Within SG4, the zirconium niobium silicide Zr2NbSi2 in P4/mbm (-3.6% strain applied along the [110] axis) is found to have a density of states within about 0.2 eV of the Fermi level of 0.418 states/eV per atom, an energy relative to the unstrained cell of 20.58 meV/atom and a uniaxial stress, positive in tension of -10.38 GPa.
BaCaIrZn6 in P3m1 was studied in HSE06, where its density of states within about 0.2 eV of the Fermi level equals 0.375 states/eV per atom.
Within HSE06, intermetallic Mo4WAl in C2/m (biaxial ε∥ = +2%, (001) plane) is found to have a density of states within about 0.2 eV of the Fermi level of 0.402 states/eV per atom, an energy relative to the unstrained cell of 17.57 meV/atom and a mean in-plane stress, positive in tension of 8.885 GPa.
Within v2-sregTM, the magnesium scandium indium carbide MgSc4InC2 in P-6m2 is found to have a density of states within about 0.2 eV of the Fermi level of 0.652 states/eV per atom.
the barium zinc germanide Ba3Zn4Ge2 in C2/m was studied in PBEsol, where its density of states within about 0.2 eV of the Fermi level equals 0.616 states/eV per atom.
Within optPBE-vdW, NbWMoS6 in Cm (on the lattice of NbWMoSe6) is found to have a density of states within about 0.2 eV of the Fermi level of 0.270 states/eV per atom.
the strontium manganese lead silicide Sr2Mn4PbSi3 in Amm2 was studied in optB86b-vdW, where its density of states within about 0.2 eV of the Fermi level equals 0.496 states/eV per atom, its spin polarisation near the Fermi level equals 7.21 % and its largest spin moment on one atom equals 2.004 μB.
intermetallic TiRuAl5 in P4/mmm (biaxial ε∥ = -3%, (001) plane) was studied in PBEsol, where its density of states within about 0.2 eV of the Fermi level equals 0.371 states/eV per atom, its energy relative to the unstrained cell equals 20.35 meV/atom and its mean in-plane stress, positive in tension equals -7.012 GPa.
Within HSE03, intermetallic Mn4Co5 in I4/mmm is found to have a density of states within about 0.2 eV of the Fermi level of 0.245 states/eV per atom, a spin polarisation near the Fermi level of -18.13 % and a largest spin moment on one atom of 3.550 μB.
Within MN15-L, intermetallic CoNiAl2 in Pmma is found to have a density of states within about 0.2 eV of the Fermi level of 0.515 states/eV per atom.
Mg3Y4Ag in P4/mmm (on the lattice of Mg3La4Ag) was studied in AM05, where its density of states within about 0.2 eV of the Fermi level equals 1.223 states/eV per atom.
Within r2SCAN, intermetallic TiV4Cr in F-43m (remark: doubtful: a missing or small moment may come from starting with too little spin, or none) is found to have a density of states within about 0.2 eV of the Fermi level of 1.584 states/eV per atom.
Within HSE12+SOC, intermetallic ZrCdMg2 in P4/mmm is found to have a density of states within about 0.2 eV of the Fermi level of 0.475 states/eV per atom and a mean Fermi velocity of 5.757 10⁵ m/s.
Within r2SCAN, the titanium vanadium nitride TiVN2 in R-3m (+1.2% strain applied along the [11-20] axis) is found to have a density of states within about 0.2 eV of the Fermi level of 0.538 states/eV per atom, a mean Fermi velocity of 4.613 10⁵ m/s, an energy relative to the unstrained cell of 2.145 meV/atom and a uniaxial stress, positive in tension of 5.547 GPa.
intermetallic Co5Ni in Cmmm (-0.8% strain applied along the [100] axis) was studied in LDA, where its density of states within about 0.2 eV of the Fermi level equals 1.189 states/eV per atom, its spin polarisation near the Fermi level equals -72.01 % and its largest spin moment on one atom equals 1.609 μB.
Within PBEsol, ordered Zr0.75Ti0.25Sb in P3m1 is found to have a density of states within about 0.2 eV of the Fermi level of 0.437 states/eV per atom, a shear modulus (Hill average) of 48.14 GPa, a Young's modulus (Hill average) of 124.7 GPa, an elastic constant C11 of 134.0 GPa, an elastic constant C12 of 75.94 GPa and an elastic constant C13 of 86.61 GPa.
intermetallic Ni2Al3 in I4/mmm (+2.4% strain applied along the [100] axis) was studied in TPSS, where its density of states within about 0.2 eV of the Fermi level equals 0.263 states/eV per atom.
Li2PtAl in F-43m was studied in AM05, where its density of states within about 0.2 eV of the Fermi level equals 0.338 states/eV per atom, its mean Fermi velocity equals 8.695 10⁵ m/s, its shear modulus (Hill average) equals 40.85 GPa, its Young's modulus (Hill average) equals 106.5 GPa, its elastic constant C11 equals 117.0 GPa and its elastic constant C12 equals 77.45 GPa.
NbO2 in I41/amd was studied in LDA, where its density of states within about 0.2 eV of the Fermi level equals 0.256 states/eV per atom.
NiCu5 in Cmmm (at 2.5 GPa) was studied in PBEsol, where its density of states within about 0.2 eV of the Fermi level equals 0.381 states/eV per atom.
intermetallic ReFe2Al in F-43m was studied in LDA, where its density of states within about 0.2 eV of the Fermi level equals 0.909 states/eV per atom, its mean Fermi velocity equals 2.051 10⁵ m/s, its spin polarisation near the Fermi level equals -26.49 % and its largest spin moment on one atom equals 1.705 μB.
intermetallic Ta2FeCo2 in Immm was studied in WC, where its density of states within about 0.2 eV of the Fermi level equals 0.940 states/eV per atom, its spin polarisation near the Fermi level equals -1.15 % and its largest spin moment on one atom equals 1.848 μB.
intermetallic TaW3Cu2 in Cmmm (-3% strain applied along the [010] axis) was studied in MVS, where its density of states within about 0.2 eV of the Fermi level equals 0.642 states/eV per atom.
Within HSE06, ordered ZrTe0.5Se0.5 in P-6m2 is found to have a density of states within about 0.2 eV of the Fermi level of 0.263 states/eV per atom and a mean Fermi velocity of 4.606 10⁵ m/s.
WRe2S4Se2 in P-6m2 was studied in mBEEF, where its density of states within about 0.2 eV of the Fermi level equals 0.494 states/eV per atom.
Within PBEsol, intermetallic Ti2CoCuAl4 in R-3m (biaxial ε∥ = -1%, (11-20) plane) is found to have a density of states within about 0.2 eV of the Fermi level of 0.807 states/eV per atom, an energy relative to the unstrained cell of 1.519 meV/atom and a mean in-plane stress, positive in tension of -1.831 GPa.
Within WC, intermetallic TiRh7 in Fm-3m (biaxial ε∥ = -1%, (110) plane) (remark: doubtful: the k-mesh, or the interpolation on it, may be too coarse) is found to have a density of states within about 0.2 eV of the Fermi level of 0.869 states/eV per atom.
Within r2SCAN, Cu3Au-type PdCu3 (-0.75% strain applied along the [110] axis) (remark: doubtful: the k-mesh, or the interpolation on it, may be too coarse) is found to have a density of states within about 0.2 eV of the Fermi level of 0.360 states/eV per atom and a mean Fermi velocity of 7.304 10⁵ m/s.
Within AM05, ZrTa2Fe3 in P4/mmm (+2.4% biaxial strain in the (001) plane) is found to have a density of states within about 0.2 eV of the Fermi level of 0.819 states/eV per atom, a spin polarisation near the Fermi level of 62.74 %, a largest spin moment on one atom of 0.862 μB, an energy relative to the unstrained cell of 14.48 meV/atom and a mean in-plane stress, positive in tension of 6.780 GPa.
Within LAK, the titanium tantalum oxide TiTaO4 in I-4m2 (biaxial ε∥ = -0.8%, (001) plane) is found to have a density of states within about 0.2 eV of the Fermi level of 0.330 states/eV per atom, a spin polarisation near the Fermi level of 80.92 % and a largest spin moment on one atom of 0.709 μB.
Within PBEsol, Fe5Pt4Ni in Pmmm (+1.2% biaxial strain in the (001) plane) is found to have a density of states within about 0.2 eV of the Fermi level of 0.657 states/eV per atom, a spin polarisation near the Fermi level of -37.04 %, a largest spin moment on one atom of 2.906 μB, an energy relative to the unstrained cell of 5.369 meV/atom and a mean in-plane stress, positive in tension of 5.375 GPa.
Within PBEsol, ordered Hf0.5Zr0.25Ti0.25N in C2/m (+2% strain applied along the [100] axis) is found to have a density of states within about 0.2 eV of the Fermi level of 0.354 states/eV per atom, an energy relative to the unstrained cell of 4.618 meV/atom and a uniaxial stress, positive in tension of 7.054 GPa.